Calculated properties

compound	space group	case	functional	surface energy [J/m²]
Ru₂OBr₂Cl₄(0 1 0) surface	Cm	-	r²SCAN+rVV10	0.87
Co₄Mn₂B₃(2 1 1) surface	Pmma	-	DFT-r2SCAN	2.68
CrTiGe(1 1 1) surface	Pnma	-	DFT-r2SCAN	1.91
MnPdPt	P4/mmm	(100) surface	DFT-r2SCAN	1.89